Tetrakis(ethylmethylamido)hafnium adsorbed on a full inhibitor layer of bis(dimethylamino)dimethylsilane (bound by SiMe2(NMe2)2 → SiC4H12N* + C2H6N*; 1.3 per nm²) on clean W(110) (slab cell with a surface area of 1.48 nm²) was studied in transition-state theory on optB88-vdW//r²SCAN+rVV10 (remark: not checked against measurements; with estimated vibrations), where its log10 of the molecular desorption rate constant in s⁻¹ at 150 °C equals 9.0, its log10 of the molecular desorption rate constant in s⁻¹ at 250 °C equals 11.2 and its log10 of the molecular desorption rate constant in s⁻¹ at 350 °C equals 12.7.